Computed values

| Compound | Symmetry | Case | Theory | Remark | Result | measured |
|---|---|---|---|---|---|---|
| Hf3PdAl3 | Cmcm | - | DFT-r2SCAN | - | mean atoms-in-molecules (AIM) charge on Al -0.27 e | - |
| FeV2O4 | Fd-3m | - | PBE0 | - | a 8.455 Å | a = 8.454 Å (cubic spinel, 298 K) |
| Al0.4375Ga0.5625P0.3125Sb0.6875/MgSe on InP(110) | - | - | HSE06 with spin–orbit coupling | this method failed a lab check: barrier for electrons | CBO (MgSe relative to Al0.4375Ga0.5625P0.3125Sb0.6875) -0.135 eV | - |
| Cu3Ta7O19 | P6_3/m | conduction electrons | r2SCAN with spin–orbit coupling | - | (PF/τ)_max (300 K) 12 ×10¹⁰ W/(m K² s); (PF/τ)_max (600 K) 21 ×10¹⁰ W/(m K² s); (PF/τ)_max (900 K) 25 ×10¹⁰ W/(m K² s) | - |
| CdIn4Sb4Se | R3m | hole transport | r2SCAN with spin–orbit coupling | The undoped crystal's own electrons and holes change the coefficient by 10 μV/K or more up to 10¹⁸ per cm³ at 300 K, up to 10¹⁹ at 600 K and up to 10²⁰ at 900 K, and the second set's often at heavier doping and lower temperature too. Those values, of which some even have their sign reversed, hang on the gap, and on giving electrons and holes the same relaxation time. r2SCAN can close a real gap. HSE06 gives these bands a gap of 0.09 eV | peak thermoelectric power factor per relaxation time at room temperature for a thermopower magnitude of 100 μV/K or more 1.4 ×10¹⁰ W/(m K² s); peak thermoelectric power factor per relaxation time at 600 K for a thermopower magnitude of 100 μV/K or more 3.1 ×10¹⁰ W/(m K² s); peak thermoelectric power factor per relaxation time at 900 K for a thermopower magnitude of 100 μV/K or more 14 ×10¹⁰ W/(m K² s) | - |
| MnFe14Ir | Cmmm | - | DFT-r2SCAN | - | EFG tensor eigenvalue Vzz for Ir -2.67 ×10²¹ V/m²; Ir quadrupolar asymmetry parameter ηQ 0.90 | - |
| Ba4PdAu | P4/mmm | - | DFT-r2SCAN | - | EFG tensor eigenvalue Vzz for Au 3.10 ×10²¹ V/m²; Au quadrupolar asymmetry parameter ηQ 0.00; absolute value of the nuclear quadrupole coupling constant of gold 41.0 MHz; highest Au NQR frequency 20.5 MHz | - |
| cubic barium fluoride (110) deposited on cubic cuprous oxide (110) | - | - | r2SCAN+rVV10 | - | interface dipole (ID) -1.76 eV | - |
| Cr5Ga | Cmmm | - | DFT-r2SCAN | may be wrong, to judge by measurements | AFM ordering temperature (TN) 3170 K; magnetic transition temperature from mean-field theory (MFT) 4400 K; Weiss temperature -5090 K; energy span of the magnon dispersion 931 meV; largest spin-wave velocity 200 km s⁻¹ | - |
| WMoS4 | P-3m1 | - | HSE06 with spin–orbit coupling | - | intrinsic carrier density at 600 K 2.4e+14 cm⁻³ | - |
| La2Cu2O2TeSe | P4mm | conduction electrons | HSE06 with spin–orbit coupling | - | thermopower at 600 K for a doping level of 1e+18 cm⁻³ -572 μV K⁻¹; thermopower at 600 K for a doping level of 1e+19 cm⁻³ -377 μV K⁻¹; thermopower at 600 K for a doping level of 1e+20 cm⁻³ -203 μV K⁻¹; thermopower at 600 K for a doping level of 1e+21 cm⁻³ -105 μV K⁻¹ | - |
| amorphous LaAlO3 | - | interstitial Cl, mean over sites | DFT-r2SCAN | the same calculation in HSE06 failed its lab check; a learned potential made the glass | (0/−1) acceptor level above the valence band 0.34 eV | - |
| iridium ditelluride–1L α-In2Se3 (octahedral indium down) interface | - | - | r2SCAN+rVV10 | - | unrelaxed W_sep 0.362 J m-2; interlayer distance 3.106 Å; change in E_vac after adding the 2D layer -0.891 eV | - |
| Ir2Al9 | P2_1/c | - | DFT-r2SCAN | - | EFG tensor eigenvalue Vzz for Ir 5.61 ×10²¹ V/m²; Ir quadrupolar asymmetry parameter ηQ 0.71; absolute value of the nuclear quadrupole coupling constant of iridium 111 MHz; highest Ir NQR frequency 59.8 MHz | - |
| Ni5SbP | P4/mmm | - | DFT-r2SCAN | metallic, and in good metals electrons carry most of the heat | longitudinal sound velocity 5.68 km s⁻¹; shear-wave speed cs 2.76 km s⁻¹; Debye velocity 3.10 km s⁻¹; θD 402 K; minimum lattice thermal conductivity κ_min 1.2 W/m-K | - |
| dolomite calcium magnesium carbonate | - | interstitial calcium, at the chemical potential limit most favorable to the defect | r2SCAN with HSE06 band edges | further charges may be stable | formation energy with the Fermi level at midgap 5.13 eV | - |
| CeHg3 | P6_3/mmc | - | DFT-r2SCAN | - | electronic density of states at the Fermi level N(EF) 0.68 per eV per atom | - |
| Sr2Ir3Ge | R-3m | - | DFT-r2SCAN | - | EFG tensor eigenvalue Vzz for Ir -18.8 ×10²¹ V/m²; Ir quadrupolar asymmetry parameter ηQ 0.20 | - |
| NaTlAu2Te2 | P-3m1 | - | r2SCAN+rVV10 | - | EFG tensor eigenvalue Vzz for Au 34.4 ×10²¹ V/m²; Au quadrupolar asymmetry parameter ηQ 0.00; absolute value of the nuclear quadrupole coupling constant of gold 455 MHz; highest Au NQR frequency 227 MHz | - |
| Sc3Si2 | P4/mbm | - | DFT-r2SCAN | - | Curie point temperature 37 K | - |
| junction between Al0.5625Ga0.4375N and In0.1875Al0.8125N, coherently strained to (10−10)-oriented GaN | - | - | HSE06 with spin–orbit coupling | this method failed a lab check: barrier for holes | VBO (Al0.5625Ga0.4375N relative to In0.1875Al0.8125N) 0.045 eV | - |
| YZr3 | P-6m2 | - | DFT-r2SCAN | - | ħω_p 2.70 eV; root mean square (RMS) electron velocity on the Fermi surface 2.64 ×10⁵ m/s; interconnect figure of merit ρλ 21.4 ×10⁻¹⁶ Ω m²; minimum plasma frequency 1.86 eV; max. plasma freq. 3.04 eV; resistivity × MFP along the best axis 18.4 ×10⁻¹⁶ Ω m² | - |
| Ir6Sn5B2 | P-62m | - | DFT-r2SCAN | - | EFG tensor eigenvalue Vzz for Ir -13.3 ×10²¹ V/m²; Ir quadrupolar asymmetry parameter ηQ 0.93; absolute value of the nuclear quadrupole coupling constant of iridium 262 MHz; highest Ir NQR frequency 149 MHz | - |
| C14 Laves phase TbRe2 | - | - | DFT-r2SCAN | - | energy of the lowest-lying plasmon 16.78 eV | - |